DFT results

[r2SCAN] Al3GaMn in Imma: Al 3p PDOS per atom integrated over occupied states = 2.1, aluminum 3p band centre (filled states only, Fermi level at zero) = -4.17 eV